According to GGA-PBE, Li6OS2 in P-3m1 has a density of 1.72 g cm⁻³ and a crystal binding energy relative to isolated atoms of 3.53 eV atom⁻¹.
At the GGA-PBE level, Pr₅Fe₂B₆ in R3̄m (spin-restricted) shows a density of 6.74 g cm⁻³ and a N(E_F) of 0.69 per eV per atom.